With G0W0@ωB97X-D3(BJ)//ωB97X-D3(BJ), we obtain for gaseous CH2ClCH2Cl (name: 1,2-dichloroethane) a vertical ionization energy from occupied level 7 (counted from the HOMO, degenerate levels as one) of 15.8 eV and a vertical ionization energy from occupied level 8 (counted from the HOMO, degenerate levels as one) of 17.4 eV.
Calculations on gaseous SiEt(NMe2) (name: (dimethylamido)(ethyl)silicon) with G0W0@ωB97X-D3(BJ)//ωB97X-D3(BJ) yield a vertical ionization energy from occupied level 7 (counted from the HOMO, degenerate levels as one) of 13.7 eV, a vertical ionization energy from occupied level 8 (counted from the HOMO, degenerate levels as one) of 14.1 eV, a vertical ionization energy from occupied level 9 (counted from the HOMO, degenerate levels as one) of 15.1 eV, a vertical ionization energy from occupied level 10 (counted from the HOMO, degenerate levels as one) of 15.5 eV, a vertical ionization energy from occupied level 11 (counted from the HOMO, degenerate levels as one) of 15.8 eV and a vertical ionization energy from occupied level 12 (counted from the HOMO, degenerate levels as one) of 16.8 eV.
With G0W0@ωB97X-D3(BJ)//ωB97X-D3(BJ), we obtain for gaseous CoF(iPr-amd) (name: (N,N'-diisopropylacetamidinato)fluorocobalt) (remark: not checked against measurements) a vertical ionization energy from occupied level 7 (counted from the HOMO, degenerate levels as one) of 11.0 eV, a vertical ionization energy from occupied level 8 (counted from the HOMO, degenerate levels as one) of 11.2 eV, a vertical ionization energy from occupied level 9 (counted from the HOMO, degenerate levels as one) of 11.2 eV, a vertical ionization energy from occupied level 10 (counted from the HOMO, degenerate levels as one) of 11.7 eV, a vertical ionization energy from occupied level 11 (counted from the HOMO, degenerate levels as one) of 12.1 eV and a vertical ionization energy from occupied level 12 (counted from the HOMO, degenerate levels as one) of 12.3 eV.
With G0W0@ωB97X-D3(BJ)//ωB97X-D3(BJ), we obtain for gaseous SiClBr2 (name: dibromochlorosilyl radical) (remark: not checked against measurements) a vertical ionization energy from occupied level 7 (counted from the HOMO, degenerate levels as one) of 12.4 eV, a vertical ionization energy from occupied level 8 (counted from the HOMO, degenerate levels as one) of 13.0 eV, a vertical ionization energy from occupied level 9 (counted from the HOMO, degenerate levels as one) of 13.4 eV, a vertical ionization energy from occupied level 10 (counted from the HOMO, degenerate levels as one) of 14.0 eV, a vertical ionization energy from occupied level 11 (counted from the HOMO, degenerate levels as one) of 14.1 eV and a vertical ionization energy from occupied level 12 (counted from the HOMO, degenerate levels as one) of 14.4 eV.
With G0W0@ωB97X-D3(BJ)//ωB97X-D3(BJ), we obtain for gaseous MoO(NH2) (name: amidooxomolybdenum) (remark: not checked against measurements) a vertical ionization energy from occupied level 7 (counted from the HOMO, degenerate levels as one) of 12.2 eV, a vertical ionization energy from occupied level 8 (counted from the HOMO, degenerate levels as one) of 12.5 eV, a vertical ionization energy from occupied level 9 (counted from the HOMO, degenerate levels as one) of 12.6 eV, a vertical ionization energy from occupied level 10 (counted from the HOMO, degenerate levels as one) of 12.8 eV, a vertical ionization energy from occupied level 11 (counted from the HOMO, degenerate levels as one) of 12.8 eV and a vertical ionization energy from occupied level 12 (counted from the HOMO, degenerate levels as one) of 14.3 eV.
With G0W0@ωB97X-D3(BJ)//ωB97X-D3(BJ), we obtain for gaseous CHCl2Br (name: bromodichloromethane) (remark: not checked against measurements) a vertical ionization energy from occupied level 7 (counted from the HOMO, degenerate levels as one) of 21.2 eV, a vertical ionization energy from occupied level 8 (counted from the HOMO, degenerate levels as one) of 25.3 eV, a vertical ionization energy from occupied level 9 (counted from the HOMO, degenerate levels as one) of 25.6 eV and a vertical ionization energy from occupied level 10 (counted from the HOMO, degenerate levels as one) of 28.7 eV.
With G0W0@ωB97X-D3(BJ)//ωB97X-D3(BJ), we obtain for gaseous WO2I2 (name: diiododioxotungsten) (remark: not checked against measurements) a vertical ionization energy from occupied level 7 (counted from the HOMO, degenerate levels as one) of 12.9 eV, a vertical ionization energy from occupied level 8 (counted from the HOMO, degenerate levels as one) of 13.4 eV, a vertical ionization energy from occupied level 9 (counted from the HOMO, degenerate levels as one) of 13.6 eV, a vertical ionization energy from occupied level 10 (counted from the HOMO, degenerate levels as one) of 14.1 eV, a vertical ionization energy from occupied level 11 (counted from the HOMO, degenerate levels as one) of 14.4 eV and a vertical ionization energy from occupied level 12 (counted from the HOMO, degenerate levels as one) of 14.8 eV.
With G0W0@ωB97X-D3(BJ)//ωB97X-D3(BJ), we obtain for gaseous TeO2Br (name: bromodioxotellurium) (remark: not checked against measurements) a vertical ionization energy from occupied level 7 (counted from the HOMO, degenerate levels as one) of 12.0 eV, a vertical ionization energy from occupied level 8 (counted from the HOMO, degenerate levels as one) of 12.4 eV, a vertical ionization energy from occupied level 9 (counted from the HOMO, degenerate levels as one) of 13.7 eV, a vertical ionization energy from occupied level 10 (counted from the HOMO, degenerate levels as one) of 13.8 eV, a vertical ionization energy from occupied level 11 (counted from the HOMO, degenerate levels as one) of 14.2 eV and a vertical ionization energy from occupied level 12 (counted from the HOMO, degenerate levels as one) of 14.5 eV.
With G0W0@ωB97X-D3(BJ)//ωB97X-D3(BJ), we obtain for gaseous SiH3(OCH2CF3) (name: (2,2,2-trifluoroethoxy)silane) a vertical ionization energy from occupied level 7 (counted from the HOMO, degenerate levels as one) of 16.5 eV, a vertical ionization energy from occupied level 8 (counted from the HOMO, degenerate levels as one) of 16.9 eV, a vertical ionization energy from occupied level 9 (counted from the HOMO, degenerate levels as one) of 17.2 eV, a vertical ionization energy from occupied level 10 (counted from the HOMO, degenerate levels as one) of 18.6 eV and a vertical ionization energy from occupied level 11 (counted from the HOMO, degenerate levels as one) of 19.9 eV.
With G0W0@ωB97X-D3(BJ)//ωB97X-D3(BJ), we obtain for gaseous BMe2(PH3) (name: dimethyl(phosphine)boron) (remark: not checked against measurements) a vertical ionization energy from occupied level 7 (counted from the HOMO, degenerate levels as one) of 14.0 eV, a vertical ionization energy from occupied level 8 (counted from the HOMO, degenerate levels as one) of 14.1 eV, a vertical ionization energy from occupied level 9 (counted from the HOMO, degenerate levels as one) of 14.1 eV, a vertical ionization energy from occupied level 10 (counted from the HOMO, degenerate levels as one) of 14.5 eV, a vertical ionization energy from occupied level 11 (counted from the HOMO, degenerate levels as one) of 15.0 eV and a vertical ionization energy from occupied level 12 (counted from the HOMO, degenerate levels as one) of 15.1 eV.
Calculations on gaseous Ti(OMe)4(AsH3) (name: (arsine)tetramethoxotitanium) with G0W0@ωB97X-D3(BJ)//ωB97X-D3(BJ) (remark: not checked against measurements) yield a vertical ionization energy from occupied level 7 (counted from the HOMO, degenerate levels as one) of 14.9 eV, a vertical ionization energy from occupied level 8 (counted from the HOMO, degenerate levels as one) of 15.2 eV, a vertical ionization energy from occupied level 9 (counted from the HOMO, degenerate levels as one) of 15.3 eV, a vertical ionization energy from occupied level 10 (counted from the HOMO, degenerate levels as one) of 15.4 eV, a vertical ionization energy from occupied level 11 (counted from the HOMO, degenerate levels as one) of 20.4 eV and a vertical ionization energy from occupied level 12 (counted from the HOMO, degenerate levels as one) of 21.7 eV.
With G0W0@ωB97X-D3(BJ)//ωB97X-D3(BJ), we obtain for gaseous SiBr(OMe)3 (name: bromotrimethoxysilane) a vertical ionization energy from occupied level 7 (counted from the HOMO, degenerate levels as one) of 15.4 eV, a vertical ionization energy from occupied level 8 (counted from the HOMO, degenerate levels as one) of 15.6 eV, a vertical ionization energy from occupied level 9 (counted from the HOMO, degenerate levels as one) of 16.0 eV, a vertical ionization energy from occupied level 10 (counted from the HOMO, degenerate levels as one) of 16.2 eV, a vertical ionization energy from occupied level 11 (counted from the HOMO, degenerate levels as one) of 16.9 eV and a vertical ionization energy from occupied level 12 (counted from the HOMO, degenerate levels as one) of 18.3 eV.
Calculations on gaseous ZrCl3(SMe) (name: trichloro(methanethiolato)zirconium) with G0W0@ωB97X-D3(BJ)//ωB97X-D3(BJ) (remark: not checked against measurements) yield a vertical ionization energy from occupied level 7 (counted from the HOMO, degenerate levels as one) of 13.6 eV, a vertical ionization energy from occupied level 8 (counted from the HOMO, degenerate levels as one) of 16.0 eV, a vertical ionization energy from occupied level 9 (counted from the HOMO, degenerate levels as one) of 20.7 eV, a vertical ionization energy from occupied level 10 (counted from the HOMO, degenerate levels as one) of 24.6 eV, a vertical ionization energy from occupied level 11 (counted from the HOMO, degenerate levels as one) of 24.8 eV and a vertical ionization energy from occupied level 12 (counted from the HOMO, degenerate levels as one) of 38.5 eV.
Calculations on gaseous GeH2(OMe) (name: dihydrido(methoxo)germanium) with G0W0@ωB97X-D3(BJ)//ωB97X-D3(BJ) (remark: not checked against measurements) yield a vertical ionization energy from occupied level 7 (counted from the HOMO, degenerate levels as one) of 14.8 eV, a vertical ionization energy from occupied level 8 (counted from the HOMO, degenerate levels as one) of 15.6 eV, a vertical ionization energy from occupied level 9 (counted from the HOMO, degenerate levels as one) of 17.9 eV, a vertical ionization energy from occupied level 10 (counted from the HOMO, degenerate levels as one) of 18.4 eV, a vertical ionization energy from occupied level 11 (counted from the HOMO, degenerate levels as one) of 22.4 eV and a vertical ionization energy from occupied level 12 (counted from the HOMO, degenerate levels as one) of 30.7 eV.
Calculations on gaseous SiEt(OMe)2 (name: ethyldimethoxosilicon) with G0W0@ωB97X-D3(BJ)//ωB97X-D3(BJ) (remark: not checked against measurements) yield a vertical ionization energy from occupied level 7 (counted from the HOMO, degenerate levels as one) of 12.4 eV, a vertical ionization energy from occupied level 8 (counted from the HOMO, degenerate levels as one) of 12.7 eV, a vertical ionization energy from occupied level 9 (counted from the HOMO, degenerate levels as one) of 12.8 eV, a vertical ionization energy from occupied level 10 (counted from the HOMO, degenerate levels as one) of 13.2 eV, a vertical ionization energy from occupied level 11 (counted from the HOMO, degenerate levels as one) of 14.6 eV and a vertical ionization energy from occupied level 12 (counted from the HOMO, degenerate levels as one) of 15.0 eV.
With G0W0@ωB97X-D3(BJ)//ωB97X-D3(BJ), we obtain for gaseous NiH(dmamp) (name: (1-dimethylamino-2-methyl-2-propoxo)hydridonickel) (remark: not checked against measurements) a vertical ionization energy from occupied level 7 (counted from the HOMO, degenerate levels as one) of 10.1 eV, a vertical ionization energy from occupied level 8 (counted from the HOMO, degenerate levels as one) of 10.2 eV, a vertical ionization energy from occupied level 9 (counted from the HOMO, degenerate levels as one) of 10.5 eV, a vertical ionization energy from occupied level 10 (counted from the HOMO, degenerate levels as one) of 10.5 eV, a vertical ionization energy from occupied level 11 (counted from the HOMO, degenerate levels as one) of 11.2 eV and a vertical ionization energy from occupied level 12 (counted from the HOMO, degenerate levels as one) of 11.3 eV.
With G0W0@ωB97X-D3(BJ)//ωB97X-D3(BJ), we obtain for gaseous RhCp(PMe3) (name: (cyclopentadienyl)(trimethylphosphine)rhodium) (remark: not checked against measurements; a ground state's spin is unsure) a vertical ionization energy from occupied level 7 (counted from the HOMO, degenerate levels as one) of 8.2 eV, a vertical ionization energy from occupied level 8 (counted from the HOMO, degenerate levels as one) of 8.4 eV, a vertical ionization energy from occupied level 9 (counted from the HOMO, degenerate levels as one) of 8.7 eV, a vertical ionization energy from occupied level 10 (counted from the HOMO, degenerate levels as one) of 9.1 eV, a vertical ionization energy from occupied level 11 (counted from the HOMO, degenerate levels as one) of 9.9 eV and a vertical ionization energy from occupied level 12 (counted from the HOMO, degenerate levels as one) of 10.2 eV.
Calculations on gaseous NiHI (name: hydridoiodonickel) with G0W0@ωB97X-D3(BJ)//ωB97X-D3(BJ) (remark: not checked against measurements) yield a vertical ionization energy from occupied level 7 (counted from the HOMO, degenerate levels as one) of 12.0 eV, a vertical ionization energy from occupied level 8 (counted from the HOMO, degenerate levels as one) of 12.8 eV, a vertical ionization energy from occupied level 9 (counted from the HOMO, degenerate levels as one) of 13.2 eV, a vertical ionization energy from occupied level 10 (counted from the HOMO, degenerate levels as one) of 14.1 eV, a vertical ionization energy from occupied level 11 (counted from the HOMO, degenerate levels as one) of 14.4 eV and a vertical ionization energy from occupied level 12 (counted from the HOMO, degenerate levels as one) of 15.2 eV.
With G0W0@ωB97X-D3(BJ)//ωB97X-D3(BJ), we obtain for gaseous Ag(C2H4) (name: (ethylene)silver) (remark: not checked against measurements) a vertical ionization energy from occupied level 7 (counted from the HOMO, degenerate levels as one) of 12.2 eV, a vertical ionization energy from occupied level 8 (counted from the HOMO, degenerate levels as one) of 13.7 eV, a vertical ionization energy from occupied level 9 (counted from the HOMO, degenerate levels as one) of 15.5 eV, a vertical ionization energy from occupied level 10 (counted from the HOMO, degenerate levels as one) of 16.9 eV, a vertical ionization energy from occupied level 11 (counted from the HOMO, degenerate levels as one) of 20.2 eV and a vertical ionization energy from occupied level 12 (counted from the HOMO, degenerate levels as one) of 25.2 eV.
With G0W0@ωB97X-D3(BJ)//ωB97X-D3(BJ), we obtain for gaseous norbornadiene (name: bicyclo[2.2.1]hepta-2,5-diene) a vertical ionization energy from occupied level 7 (counted from the HOMO, degenerate levels as one) of 14.4 eV, a vertical ionization energy from occupied level 8 (counted from the HOMO, degenerate levels as one) of 16.2 eV, a vertical ionization energy from occupied level 9 (counted from the HOMO, degenerate levels as one) of 17.0 eV, a vertical ionization energy from occupied level 10 (counted from the HOMO, degenerate levels as one) of 17.5 eV and a vertical ionization energy from occupied level 11 (counted from the HOMO, degenerate levels as one) of 18.6 eV.
Calculations on gaseous TaF4(OiPr) (name: tetrafluoro(isopropoxo)tantalum) with G0W0@ωB97X-D3(BJ)//ωB97X-D3(BJ) (remark: not checked against measurements) yield a vertical ionization energy from occupied level 7 (counted from the HOMO, degenerate levels as one) of 14.7 eV, a vertical ionization energy from occupied level 8 (counted from the HOMO, degenerate levels as one) of 14.9 eV, a vertical ionization energy from occupied level 9 (counted from the HOMO, degenerate levels as one) of 15.1 eV, a vertical ionization energy from occupied level 10 (counted from the HOMO, degenerate levels as one) of 15.5 eV, a vertical ionization energy from occupied level 11 (counted from the HOMO, degenerate levels as one) of 15.7 eV and a vertical ionization energy from occupied level 12 (counted from the HOMO, degenerate levels as one) of 16.2 eV.
With G0W0@ωB97X-D3(BJ)//ωB97X-D3(BJ), we obtain for gaseous NbBr4 (name: niobium tetrabromide) (remark: not checked against measurements) a vertical ionization energy from occupied level 7 (counted from the HOMO, degenerate levels as one) of 12.8 eV, a vertical ionization energy from occupied level 8 (counted from the HOMO, degenerate levels as one) of 13.0 eV and a vertical ionization energy from occupied level 9 (counted from the HOMO, degenerate levels as one) of 24.2 eV.
With G0W0@ωB97X-D3(BJ)//ωB97X-D3(BJ), we obtain for gaseous IrCl3 (name: iridium trichloride) (remark: not checked against measurements) a vertical ionization energy from occupied level 7 (counted from the HOMO, degenerate levels as one) of 12.2 eV, a vertical ionization energy from occupied level 8 (counted from the HOMO, degenerate levels as one) of 12.5 eV, a vertical ionization energy from occupied level 9 (counted from the HOMO, degenerate levels as one) of 12.9 eV, a vertical ionization energy from occupied level 10 (counted from the HOMO, degenerate levels as one) of 13.0 eV, a vertical ionization energy from occupied level 11 (counted from the HOMO, degenerate levels as one) of 13.1 eV and a vertical ionization energy from occupied level 12 (counted from the HOMO, degenerate levels as one) of 13.3 eV.
Calculations on gaseous HfFCl3 (name: trichlorofluorohafnium) with G0W0@ωB97X-D3(BJ)//ωB97X-D3(BJ) (remark: not checked against measurements) yield a vertical ionization energy from occupied level 7 (counted from the HOMO, degenerate levels as one) of 16.4 eV, a vertical ionization energy from occupied level 8 (counted from the HOMO, degenerate levels as one) of 25.1 eV and a vertical ionization energy from occupied level 9 (counted from the HOMO, degenerate levels as one) of 36.3 eV.
Calculations on gaseous Ir(CO)3(NO) (name: tricarbonyl(nitrosyl)iridium) with G0W0@ωB97X-D3(BJ)//ωB97X-D3(BJ) (remark: not checked against measurements) yield a vertical ionization energy from occupied level 7 (counted from the HOMO, degenerate levels as one) of 19.4 eV, a vertical ionization energy from occupied level 8 (counted from the HOMO, degenerate levels as one) of 19.7 eV, a vertical ionization energy from occupied level 9 (counted from the HOMO, degenerate levels as one) of 22.8 eV, a vertical ionization energy from occupied level 10 (counted from the HOMO, degenerate levels as one) of 35.3 eV and a vertical ionization energy from occupied level 11 (counted from the HOMO, degenerate levels as one) of 36.3 eV.
With G0W0@ωB97X-D3(BJ)//ωB97X-D3(BJ), we obtain for gaseous CF3CH=CHF (name: (E)-1,3,3,3-tetrafluoropropene) a vertical ionization energy from occupied level 7 (counted from the HOMO, degenerate levels as one) of 17.3 eV, a vertical ionization energy from occupied level 8 (counted from the HOMO, degenerate levels as one) of 17.3 eV, a vertical ionization energy from occupied level 9 (counted from the HOMO, degenerate levels as one) of 18.7 eV and a vertical ionization energy from occupied level 10 (counted from the HOMO, degenerate levels as one) of 19.9 eV.
With G0W0@ωB97X-D3(BJ)//ωB97X-D3(BJ), we obtain for gaseous MoCp2F2 (name: bis(cyclopentadienyl)difluoromolybdenum) (remark: not checked against measurements) a vertical ionization energy from occupied level 7 (counted from the HOMO, degenerate levels as one) of 12.1 eV, a vertical ionization energy from occupied level 8 (counted from the HOMO, degenerate levels as one) of 12.1 eV, a vertical ionization energy from occupied level 9 (counted from the HOMO, degenerate levels as one) of 12.5 eV, a vertical ionization energy from occupied level 10 (counted from the HOMO, degenerate levels as one) of 12.8 eV, a vertical ionization energy from occupied level 11 (counted from the HOMO, degenerate levels as one) of 13.1 eV and a vertical ionization energy from occupied level 12 (counted from the HOMO, degenerate levels as one) of 13.6 eV.